Relaxed structures from a DFT study of the etch step *Al + *OH + HF(g) → *Al-F + H2O(g) (HF turning OH into H2O; once the site has reacted with 1 HF) on bare α-Al2O3(0001)

They can include metastable forms and reference structures, such as a clean host or a free molecule. Learned potentials proposed many of the starting structures, and made any amorphous part.

A slab (Al56F2O83), relaxed in r2SCAN+rVV10 with the first 35 atoms held:
141
Lattice="12.5758 0 0 -6.2879 10.891 0 0 0 25" pbc="T T F"
Al 0.001 0 6
Al 8.085 1.556 6
Al 3.594 3.112 6
Al -0.897 4.668 6
Al 7.187 6.224 6
Al 2.696 7.78 6
Al -1.796 9.335 6
O 11.002 0.59 6.137
O 1.299 1.069 6.137
O 3.871 1.453 6.137
O 6.511 2.146 6.137
O 9.383 2.625 6.137
O -0.621 3.009 6.137
O 2.019 3.702 6.137
O 4.892 4.181 6.137
O 7.464 4.565 6.137
O -2.472 5.258 6.137
O 0.401 5.737 6.137
O 2.972 6.121 6.137
O 5.612 6.814 6.137
O -4.091 7.293 6.137
O -1.519 7.677 6.137
O 1.121 8.369 6.137
O 3.994 8.848 6.137
O 6.565 9.233 6.137
O -3.37 9.925 6.137
O -0.498 10.404 6.137
O 2.074 10.789 6.137
Al 5.391 1.038 7.002
Al 0.899 2.594 7.002
Al 8.984 4.149 7.002
Al 4.492 5.705 7.002
Al 0.001 7.261 7.002
Al -4.491 8.817 7.002
Al 3.594 10.373 7.002
Al 2.693 0.519 7.28
Al 10.782 2.076 7.286
Al 6.291 3.632 7.284
Al 1.794 5.188 7.283
Al -2.694 6.74 7.282
Al 5.39 8.299 7.283
Al 0.902 9.854 7.284
O 4.277 0.064 8.288
O 6.791 0.564 8.285
O 9.595 0.935 8.283
O -0.212 1.618 8.279
O 2.304 2.117 8.275
O 5.097 2.487 8.287
O 7.865 3.172 8.284
O 10.379 3.675 8.275
O 0.616 4.048 8.281
O 3.378 4.737 8.276
O 5.891 5.228 8.282
O 8.693 5.6 8.28
O -1.111 6.287 8.281
O 1.405 6.788 8.282
O 4.205 7.159 8.284
O 6.971 7.837 8.28
O -3.088 8.334 8.275
O -0.283 8.714 8.281
O 2.482 9.4 8.283
O 4.997 9.896 8.281
O -4.776 10.263 8.275
Al 3.582 3.124 9.147
Al 0.005 0 9.172
Al 8.089 1.558 9.18
Al -0.901 4.666 9.175
Al 7.187 6.217 9.179
Al 2.697 7.784 9.18
Al -1.791 9.323 9.167
Al 5.392 1.038 9.58
Al 0.889 2.605 9.614
Al 8.986 4.151 9.588
Al 4.492 5.718 9.587
Al 0.007 7.256 9.589
Al -4.501 8.797 9.572
Al 3.602 10.379 9.588
O -0.633 3.234 10.444
O -3.189 9.789 10.444
O 8.375 0.11 10.478
O 11.19 0.486 10.473
O 1.14 0.97 10.452
O 3.852 1.662 10.497
O 6.67 2.033 10.491
O 9.196 2.534 10.483
O 2.215 3.585 10.475
O 4.714 4.086 10.465
O 7.471 4.772 10.481
O -2.302 5.151 10.479
O 0.221 5.643 10.477
O 2.985 6.326 10.487
O 5.79 6.707 10.48
O 8.302 7.194 10.476
O -1.502 7.888 10.479
O 1.298 8.261 10.482
O 3.815 8.759 10.481
O 6.589 9.446 10.478
O -0.684 10.317 10.485
Al 2.692 0.449 11.347
Al 10.813 2.089 11.48
Al 6.292 3.637 11.479
Al 1.779 5.169 11.496
Al -2.691 6.74 11.477
Al 5.399 8.315 11.477
Al 0.911 9.857 11.48
Al 3.603 3.159 11.697
Al 0.014 0.05 11.762
Al 8.101 1.56 11.763
Al -0.878 4.656 11.756
Al 7.186 6.233 11.762
Al 2.7 7.779 11.761
Al -1.787 9.336 11.757
O 4.06 0.011 12.576
O 6.969 0.453 12.625
O 9.623 1.145 12.622
O -0.348 1.577 12.584
F 2.384 2.086 12.635
O 5.066 2.696 12.619
O 7.68 3.084 12.627
O -2.014 3.566 12.63
O 0.633 4.213 12.595
O 3.195 4.624 12.629
O 6.056 5.121 12.621
O 8.705 5.811 12.626
O -1.292 6.193 12.617
O 1.577 6.674 12.629
O 4.222 7.371 12.63
O 6.797 7.765 12.625
O -2.923 8.245 12.616
O -0.275 8.926 12.632
O 2.31 9.312 12.623
O 5.192 9.805 12.623
O -4.733 10.518 12.593
Al 5.393 1.042 12.731
Al 8.986 4.152 12.775
Al 4.483 5.711 12.795
Al 0.002 7.263 12.787
Al -4.493 8.848 12.777
Al 3.611 10.379 12.788
Al 0.764 2.661 13.329
F 1.005 2.551 14.958

A slab (Al56F2O83), relaxed in r2SCAN+rVV10 with the first 35 atoms held:
141
Lattice="12.5758 0 0 -6.2879 10.891 0 0 0 25" pbc="T T F"
Al 0.001 0 6
Al 8.085 1.556 6
Al 3.594 3.112 6
Al -0.897 4.668 6
Al 7.187 6.224 6
Al 2.696 7.78 6
Al -1.796 9.335 6
O 11.002 0.59 6.137
O 1.299 1.069 6.137
O 3.871 1.453 6.137
O 6.511 2.146 6.137
O 9.383 2.625 6.137
O -0.621 3.009 6.137
O 2.019 3.702 6.137
O 4.892 4.181 6.137
O 7.464 4.565 6.137
O -2.472 5.258 6.137
O 0.401 5.737 6.137
O 2.972 6.121 6.137
O 5.612 6.814 6.137
O -4.091 7.293 6.137
O -1.519 7.677 6.137
O 1.121 8.369 6.137
O 3.994 8.848 6.137
O 6.565 9.233 6.137
O -3.37 9.925 6.137
O -0.498 10.404 6.137
O 2.074 10.789 6.137
Al 5.391 1.038 7.002
Al 0.899 2.594 7.002
Al 8.984 4.149 7.002
Al 4.492 5.705 7.002
Al 0.001 7.261 7.002
Al -4.491 8.817 7.002
Al 3.594 10.373 7.002
Al 2.694 0.521 7.285
Al 10.784 2.072 7.281
Al 6.287 3.633 7.285
Al 1.799 5.186 7.283
Al -2.696 6.744 7.281
Al 5.39 8.298 7.284
Al 0.899 9.853 7.282
O 4.279 0.064 8.282
O 6.791 0.562 8.282
O 9.591 0.938 8.282
O -0.215 1.619 8.281
O 2.302 2.118 8.281
O 5.104 2.491 8.285
O 7.87 3.174 8.287
O 10.376 3.678 8.272
O 0.618 4.046 8.274
O 3.379 4.734 8.279
O 5.893 5.229 8.282
O 8.694 5.603 8.286
O -1.119 6.285 8.281
O 1.401 6.787 8.28
O 4.203 7.157 8.283
O 6.972 7.84 8.281
O -3.088 8.338 8.279
O -0.287 8.713 8.281
O 2.48 9.396 8.283
O 4.996 9.893 8.276
O -4.775 10.264 8.276
Al -0.891 4.658 9.135
Al 8.082 1.553 9.172
Al 3.588 3.119 9.169
Al 7.179 6.227 9.182
Al 2.696 7.773 9.182
Al -1.796 9.336 9.173
Al -6.279 10.887 9.175
Al 5.39 1.043 9.585
Al 0.902 2.595 9.631
Al 8.972 4.163 9.577
Al 4.487 5.709 9.593
Al 0.004 7.268 9.585
Al -4.493 8.814 9.584
Al 3.594 10.36 9.575
O 11.181 0.467 10.445
O -0.649 3.24 10.434
O 8.379 0.118 10.474
O 1.122 0.962 10.461
O 3.875 1.663 10.477
O 6.692 2.041 10.483
O 9.217 2.561 10.496
O 2.206 3.589 10.482
O 4.708 4.09 10.481
O 7.47 4.776 10.48
O -2.319 5.136 10.509
O 0.221 5.644 10.453
O 2.98 6.321 10.493
O 5.789 6.706 10.481
O 8.302 7.199 10.48
O -1.509 7.891 10.475
O 1.296 8.261 10.481
O 3.812 8.753 10.477
O 6.588 9.443 10.482
O -3.191 9.813 10.466
O -0.677 10.318 10.481
Al 2.688 0.508 11.429
Al 10.805 2.032 11.366
Al 6.288 3.641 11.483
Al 1.779 5.14 11.532
Al -2.704 6.767 11.482
Al 5.401 8.313 11.479
Al 0.908 9.859 11.477
Al 3.576 3.126 11.74
Al -0.873 4.733 11.667
Al 0.035 0.055 11.781
Al 8.088 1.565 11.759
Al 7.189 6.226 11.769
Al 2.699 7.773 11.76
Al -1.793 9.347 11.758
O 6.972 0.459 12.627
O 9.621 1.162 12.598
O -0.42 1.564 12.561
F 2.481 1.992 12.553
O 5.096 2.696 12.618
O 7.718 3.099 12.622
O 0.567 4.242 12.613
O 3.188 4.617 12.647
O 6.06 5.119 12.626
O 8.72 5.797 12.625
O -1.297 6.218 12.599
O 1.573 6.671 12.632
O 4.222 7.366 12.628
O 6.798 7.757 12.629
O -2.923 8.247 12.623
O -0.274 8.931 12.629
O 2.312 9.316 12.616
O 5.187 9.808 12.614
O -4.741 10.507 12.625
O -2.204 10.883 12.606
O -1.901 3.581 12.75
Al 5.394 1.042 12.766
Al 9.04 4.145 12.752
Al 4.481 5.702 12.779
Al 0.006 7.274 12.798
Al -4.495 8.844 12.784
Al 3.61 10.39 12.768
Al -0.214 2.979 13.495
F -0.187 2.932 15.142
